{"compound": "Mo(CO)6 adsorbed on Si-terminated hexagonal MoSi2(10-11)", "method": "rev-vdW-DF2", "remark": "this method missed its lab check on binding energies", "ΔG_ads (harmonic approximation, 200 °C, 10 Pa) [eV]": 0.85, "ΔG_ads (harmonic approximation, 300 °C, 10 Pa) [eV]": 1.10, "ΔG_ads (harmonic approximation, 400 °C, 10 Pa) [eV]": 1.34}
{"compound": "reduced-density amorphous InGaZnO4 (ρ = 4.75 g cm⁻³)", "system": "In atom (bonded to 5 O at 2.03 to 2.26 Å), defect-free, quenched sample 8", "method": "HSE06 on r²SCAN geometries", "remark": "such values missed their lab check, which had only other elements; a learned potential made the glass", "¹¹⁵In quadrupole coupling C_Q (eQV_zz/h) [MHz]": 240}
{"compound": "gas-phase dissociative electron attachment e⁻ + BMe2(OEt) → BMe(OEt) + CH3⁻", "method": "r²SCAN-D4//ωB97X-D3(BJ)", "remark": "not checked against measurements", "thermodynamic threshold energy at 0 K [eV]": 4.15}
{"compound": "diamond cubic Si", "system": "sulfur–carbon complex (S_Si–C_i), charge +1, spin 1/2, about Cs symmetry, nucleus: Si with 1 C at 1.89 Å and 3 Si at 2.35 to 2.43 Å, 1.89 Å from the atom with the most spin", "method": "r²SCAN on HSE06 geometries", "remark": "the isotropic part lacks core polarization", "²⁹Si isotropic hyperfine coupling constant [MHz]": 22.9, "b(²⁹Si) (A∥ = a + 2b) [MHz]": 1.03}
{"compound": "amorphous Al2O3 surface with an OH density of 7.2 nm⁻²", "system": "reaction [C4H9O3P]H* + Mo(NtBu)2(NMe2)2 → [C4H9O3P]Mo(NtBu)2(NMe2)* + HNMe2 (Mo(NtBu)2(NMe2)2 = bis(tert-butylimido)bis(dimethylamido)molybdenum) at a full inhibitor layer of butylphosphonic acid (bound by BuPO3H2 + OH* → PC4H10O3* + H2O; 5.4 per nm²), 1.11 nm² cell, gas at 10 Pa", "method": "transition-state theory on optB88-vdW//r²SCAN+rVV10", "remark": "not checked against measurements; a chelated product may be lower; one patch of a glass that a learned potential made; the reference layer relaxed to a lower form; the slab has a lower form; with estimated vibrations", "log10 of the reverse rate constant in s⁻¹ at 250 °C": 9.4, "Arrhenius-form activation energy for release of the gaseous product from the surface at 250 °C [eV]": 0.31, "base-10 logarithm of the product desorption rate constant in s⁻¹ at 250 °C": 10.6}
{"compound": "gas-phase reaction PMe3 + NH3 → PMe2(NH2) + CH4", "method": "transition-state theory on r²SCAN-D4//PBE0-D3(BJ)", "remark": "not checked against measurements; the barrier from the reactants' complex may be much higher", "log10(k′/s⁻¹), with k′ the pseudo-first-order rate constant at 100 Pa co-reactant and 200 °C": -27.0, "log10(k′/s⁻¹), with k′ the pseudo-first-order rate constant at 100 Pa co-reactant and 300 °C": -21.7, "log10(k′/s⁻¹), with k′ the pseudo-first-order rate constant at 100 Pa co-reactant and 400 °C": -17.9}
{"compound": "surface reaction CH3NC(CH3)NCH2_ads → CH3NC(CH3)NCH_ads + H_ads on single-crystal Ru(10-15)", "method": "r²SCAN+rVV10//rev-vdW-DF2", "remark": "not checked against measurements", "surface reaction energy ΔE, each adsorbate in its own cell [eV]": -0.10}
{"compound": "zeta-Nb2O5", "system": "zinc interstitial (Zn_i), with the pure elements as reservoirs", "method": "rev-vdW-DF2 with HSE06 band edges", "remark": "a lower state may be missing; not checked against measurements", "E_form (E_F at midgap) [eV]": -1.99, "favored charge state for the Fermi level at the gap center [e]": 2}
{"compound": "the reaction SiHCl3* → SiHCl2* + Cl* on Ru/Si-terminated CsCl-type RuSi(110)", "method": "rev-vdW-DF2", "remark": "this method missed its lab check; it probably has a faster way to split; DFT didn't follow the whole path", "energy barrier for the surface reaction from the adsorbed initial state [eV]": 0.62, "E_a,app (from the gas-phase reactant) [eV]": 0.23}
{"compound": "hydroxylated monoclinic HfO2(-111), with 2.3 terminal OH and 2.3 bridging OH per nm²", "system": "band of the O-H stretch of hydrogen-bonded OH bonded to two Hf (2 modes per cell) at the reacting site before the step O-H* + SiMe3(NMe2) → O-SiMe3* + HNMe2, 1.3 nm² cell", "method": "r²SCAN+rVV10", "remark": "such values missed their lab check in r2SCAN+rVV10", "intensity-weighted average harmonic wavenumber [cm⁻¹]": 3110, "harmonic freq. (deuterated, H → D) [cm⁻¹]": 2269}
{"compound": "t-O2Zr", "system": "iron interstitial (Fe_i)", "method": "DD-RSH-CAM", "remark": "a lower state may be missing; this method missed its lab check on levels", "zero-phonon energy for hole capture at a centre of charge +2 [eV]": 3.50, "lattice relaxation energy for hole capture by the +2 charge state [eV]": 1.22, "⟨ħω⟩ (h⁺ capture, initial q = +2) [meV]": 66, "S (Huang–Rhys, lower bound) for h⁺ capture at q = +2": 18.6, "classical hole capture barrier from the configuration coordinate diagram (initial charge +2) [eV]": 1.06, "photoluminescence peak energy for radiative recombination of a valence-band hole with the defect in charge state +2 [eV]": 2.28}
{"compound": "Al(CH3CH(CH2)CH3)2(Me-AMD) adsorbed on the Al/Sc-terminated Al3Sc(111) surface", "system": "Me-amd: N,N'-dimethylacetamidinate", "method": "detailed balance with unit sticking on optB88-vdW//rev-vdW-DF2", "remark": "the same calculation in rev-vdW-DF2 missed its lab check on binding energies", "common logarithm of the desorption rate coefficient k_des in s⁻¹ at 200 °C": 3.6, "common logarithm of the desorption rate coefficient k_des in s⁻¹ at 300 °C": 6.6, "common logarithm of the desorption rate coefficient k_des in s⁻¹ at 400 °C": 8.7}
{"compound": "the aqueous cleavage of the Y-O bond of YCl2(H2O)-OY(OH)2(H2O) (a cluster model of Y2O3) by H2O2 (keeping its O-O bond)", "system": "3 further explicit waters, etchant at 1 mol/L, a path on which the metal first binds the new group", "method": "LC-ωPBE-D3(BJ)/SMD//B3LYP-D4", "remark": "this method missed its lab check; includes the metal's uptake of water; the metal may hold too few waters; forms with a further bridge, which can be much lower, were left out", "TS4 Gibbs energy ΔG referenced to the separate reactants at 25 °C (Y–O bond rupture) [kJ/mol]": -48.7, "Gibbs energy ΔG of the post-reactive complex relative to the reactants at infinite separation (25 °C) [kJ/mol]": -59.3}
{"compound": "CSi", "space_group": "F-43m", "system": "substitutional Ge on the C sublattice at an anti-phase boundary on (110), after sliding sideways from the ideal structure, charge 0", "method": "r2SCAN", "d_min(Ge–X) at the site nearest the fault plane, X = any neighboring atom [angstrom]": 1.907, "shortest bond length of Ge in the bulk-like region away from the fault [angstrom]": 2.163, "relaxation volume far from the fault [Å3]": 16.7}
{"compound": "C", "space_group": "Fd-3m", "system": "under a constant hydrostatic pressure of 4 GPa, in tension along [111], other stresses relaxed, stress and strain counted from the hydrostatic state", "method": "r2SCAN", "volume strain ε_V in tension at ε = 1% [%]": 0.9, "volume strain ε_V in tension at ε = 2.5% [%]": 2.3, "volume strain ε_V in tension at ε = 5% [%]": 4.6, "volume strain ε_V in tension at ε = 7.5% [%]": 6.9, "volume strain ε_V in tension at ε = 10% [%]": 9.2, "volume strain ε_V in tension at ε = 12.5% [%]": 11.4}
{"compound": "amorphous In-Ga-Zn-O (In:Ga:Zn = 2:2:1)", "system": "O atom (bonded to 1 In, 1 Ga and 1 Zn; to 2 In, 1 Ga and 1 Zn without the defect; 1.56 Å from the defect) at interstitial H (charge +1; as a hydroxyl; nearest metals Zn at 2.4 Å, In at 2.6 Å, In at 2.7 Å, Zn at 2.8 Å and Ga at 2.9 Å)", "method": "r2SCAN", "remark": "such values missed their lab check; a learned potential made the glass", "¹⁷O quadrupole coupling constant (C_Q) [MHz]": -4.08, "EFG asymmetry parameter η": 0.75}
{"compound": "CH(a) + O(a) → OH(a) + C(a) step at the iridium (111) surface", "method": "rev-vdW-DF2", "breaking C-H bond distance at the TS [angstrom]": 1.33, "d_TS(H-O), forming bond [angstrom]": 1.33, "magnitude of the imaginary frequency at the transition state in the rigid-slab approximation [cm⁻¹]": 1604, "Q_ads^TS (Bader, net) [e]": -0.96, "zero-point energy contribution to the forward activation barrier [eV]": -0.13}
{"compound": "clean (100)-oriented TiN surface", "system": "reaction Ru(tmm)(CO)3 → Ru(tmm)(CO)2* + CO* (Ru(tmm)(CO)3 = tricarbonyl(trimethylenemethane)ruthenium) at a full inhibitor layer of CF3COOH (bound by CF3COOH → C2O2F3* + ½ H2; 5.6 per nm²), less one molecule per cell,, 1.78 nm² cell", "method": "r²SCAN+rVV10", "remark": "not checked against measurements; from a constrained structure, not a true saddle", "apparent activation energy relative to the separated reactants [eV]": 0.31, "ΔE_TS = E_TS(with inhibitor) − E_TS(without inhibitor), best site on each surface [eV]": 1.08}
{"compound": "TiO2 (anatase, 8 f.u.) with Ti partially replaced by 2 Ga and 1 W", "system": "lowest arrangement found, stress-free, space group Cm", "method": "r²SCAN+rVV10", "remark": "not checked against measurements", "computed bandgap [eV]": 2.6}
{"compound": "adsorbate-free (111) surface of CoSi2 with Si/Co/Si as its top three atomic layers", "system": "surface Si atom (bonded to 3 Co, and to N and Si of the adsorbate; 0.2 Å above the adsorbate-free surface's top heavy atom) beside reacted SiH3(NiPr2) (split into C6H16NSi (on Co and Si) and H (on Co and Si)), coverage 0.91 per nm²", "method": "r²SCAN on r²SCAN+rVV10 geometries", "remark": "other products may be lower", "ground-state QTAIM charge of Si [e]": 0.76, "Bader atomic charge q(Si) in the core-hole final state, hole charge counted [e]": -0.07}
{"compound": "gas-phase dissociative electron attachment e⁻ + MoO(Me-amd)2 → MoO(Me-amd) + Me-amd⁻", "system": "Me-amd: N,N'-dimethylacetamidinato", "method": "r²SCAN-D4//ωB97X-D3(BJ)", "remark": "not checked against measurements", "thermodynamic threshold energy at 0 K [eV]": 2.79}
{"compound": "gas-phase reaction Zr(OMe)4(NCMe) → Zr(OMe)4 + MeCN", "system": "NCMe: acetonitrile", "method": "PBE0-D3(BJ)", "remark": "not checked against measurements", "bond-breaking enthalpy at 298 K [kJ/mol]": 24.6, "ΔS_rxn at 298 K and 1 bar [J/(mol K)]": 123}
{"compound": "interstitially incorporated In in amorphous Ta50Si20N30", "system": "relaxed from the largest voids, mean over sites", "method": "RPBE on r²SCAN geometries", "remark": "not checked against measurements; a learned potential made the glass; the glass settled further at some sites", "formation energy in the In-rich limit (bulk In reference) [eV]": 1.79}
{"compound": "ZrO2:Sb (Pca2₁, 6.25% cation-site substitution, 1.56% of O sites vacant for charge balance)", "system": "stress-free, one quasi-random Zr30Sb2O63 cell, single domain, axis 1 the long one and 3 along the polarization as counted from fluorite", "method": "PBEsol", "remark": "not checked against measurements", "piezoelectric tensor component d33 [pm/V]": -2.1, "piezoelectric tensor component d31 [pm/V]": -2.5, "piezoelectric tensor component d32 [pm/V]": -3.1, "piezoelectric tensor component d15 [pm/V]": -3.6, "piezoelectric tensor component d24 [pm/V]": 9.4, "d33,f (clamped film, along c) [pm/V]": -3.95}
{"compound": "amorphous-phase Al2SiO5", "system": "one He atom, at one cell's lowest site, centred 2.96 Å from the nearest atom of the undisturbed glass, closest contact He to O 2.97 Å", "method": "rev-vdW-DF2 on r²SCAN+rVV10 geometries", "remark": "not checked against measurements; a learned potential made the glass", "E_sol (vs. free gas, < 0 if bound) [eV]": -0.06}
{"compound": "the reaction CHCOH* → CHCO* + H* on Cu(111)", "method": "rev-vdW-DF2", "remark": "a much lower path may exist", "breaking O-H bond distance at the TS [angstrom]": 1.16, "magnitude of the imaginary frequency at the transition state in the rigid-slab approximation [cm⁻¹]": 671, "Q_ads^TS (Bader, net) [e]": -0.20, "zero-point energy contribution to the forward activation barrier [eV]": -0.23}
{"compound": "electron-attachment-induced cleavage of vapor-phase TaH2Cl3 into neutral TaHCl3 and the atomic hydrogen anion", "method": "ωB97M-V//ωB97X-D3(BJ)", "remark": "not checked against measurements", "thermodynamic threshold energy at 0 K [eV]": 1.72}
{"compound": "amorphous Ga-Zn oxide (Ga:Zn = 1:2)", "system": "Zn atom (with a share of the trapped electrons; neighbours O at 1.96 and 2.01 Å; nearest metal Zn at 2.45 Å; 1.54 Å from the defect) at an O vacancy holding one H (charge -1; as H on metal; the missing O was bonded to 1 Ga and 3 Zn; nearest metals Zn at 1.5 Å, Zn at 1.6 Å, Zn at 1.8 Å, Zn at 2.0 Å and Zn at 3.3 Å)", "method": "LAK ΔSCF on r²SCAN geometries", "remark": "not checked against measurements; a learned potential made the glass; metals trap two of the electrons, and in HSE06 such forms are almost never as stable as charge +1; without the cell's charged background, about 0.2 eV higher per unit of positive charge", "Zn 2p binding energy relative to the average for zinc in the defect-free film [eV]": 0.52}
{"compound": "gaseous Ni(NMe2)2", "system": "name: bis(dimethylamido)nickel", "method": "PBE0-D3(BJ)//ωB97X-D3(BJ)", "remark": "the singlet is spin-contaminated, so the true gap may differ much; a ground state's spin is unsure", "electronic energy difference (singlet minus triplet) [eV]": 0.14}
{"compound": "adsorbate-free Co (0001) facet", "system": "surface Co atom (bonded to 9 Co, and to Hf of the adsorbate; 0.1 Å below the adsorbate-free surface's top heavy atom) beside the adsorbed product of the step HfCl4 → HfCl3* + Cl*, coverage 1.19 per nm²", "method": "r²SCAN ΔSCF on r²SCAN+rVV10 geometries", "remark": "its lab check passed, but had no case like this; the product may have lower forms; about the mean of a spin-split line", "ΔBE(Co 2p3/2) vs. the substrate peak [eV]": 0.11, "initial-state Co 2p3/2 chemical shift referenced to the substrate signal [eV]": -0.11, "final-state term of ΔE_B(Co 2p3/2) relative to the substrate peak [eV]": 0.22}
{"compound": "aqueous reaction H3PO4 + Nb(O)(OH)2(NHNb(O)(OH)2) → P(O)(OH)2(ONb(O)(OH)2) + Nb(O)(OH)2(NH2)", "system": "undissociated molecules at 1 mol/L in pure water, no explicit solvent", "method": "PBE0-D3(BJ)/SMD//B3LYP-D4", "remark": "checked against only a few measurements", "G(products) − G(reactants) at 25 °C [kJ/mol]": -64.5}
{"compound": "aqueous cleavage of the Si-C bond of Si(OH)3-CH2Cl (a cluster model of a low-k film, as made or after a plasma) by acid hydrolysis with H3O⁺", "system": "3 further explicit waters, etchant at 1 mol/L, direct path with no adduct", "method": "DLPNO-CCSD(T)/CBS//B3LYP-D4 plus ωB97M-V/SMD solvation", "remark": "this method missed its lab check; probably too high, as the hydronium must stay beside the bond", "maximum Gibbs energy rise from the reactants or any minimum to a later transition state at 25 °C [kJ/mol]": 206.8, "log10 of the pseudo-first-order Eyring rate constant per bond in s⁻¹ at 25 °C and 1 mol/L etchant": -23.4}